Computed values

otherwise H-covered Si(001)-2×1, reaction BH3(g) → BH2* + H* (dissociative adsorption; BH2 goes to the Ge atom and H to the Si atom) at the two atoms of one dimer (bare Si and bare Ge), 2.36 nm² cell; ωB97M-V//r²SCAN+rVV10 with a CCSD(T) cluster correction (remark: r2SCAN+rVV10 missed its lab check on barriers); activation energy with respect to the adsorbed reactant: 0.02 eV; saddle-point energy relative to the separated reactants: -1.85 eV
AlN(0001) with θ(NH₂) = 0.75 and θ(NH₃) = 0.25 per top-layer Al atom, reaction N-H* + HfCl4 → N-HfCl3* + HCl, 1.00 nm² cell; optB88-vdW//r²SCAN+rVV10 (remark: r2SCAN+rVV10 missed its lab check on barriers; the polar slab has an unscreened field); energy barrier with respect to the adsorbed state: 1.01 eV; ETS − E(separated reactants): -0.53 eV
(0001) surface of β-Si₃N₄ terminated by OH (6.0 nm⁻²) and NH (6.0 nm⁻²), etch step (*N)2(*NH)SiF + H2O(g) → (*N)2SiF(OH)···*NH2 (H2O adding across the Si-N back bond (to *NH)), 1.50 nm² cell; RPBE//r²SCAN+rVV10 (remark: r2SCAN+rVV10 missed its lab check on barriers; the surface is metastable, as it has a lower form); reaction barrier measured from the adsorbed initial state: 2.15 eV; relative TS energy (separated reactants = 0): 1.97 eV; activation energy of the reverse reaction: 0.71 eV
bare monoclinic HfO2(-111), ligand transfer O* + SF4 → O-SF3* + F*, which hands F to a top Hf atom (originally bonded to 6 O), 1.31 nm² cell; r²SCAN+rVV10 (remark: not checked against measurements; a lower path may exist; no saddle was found); activation energy from the initial state: 0.00 eV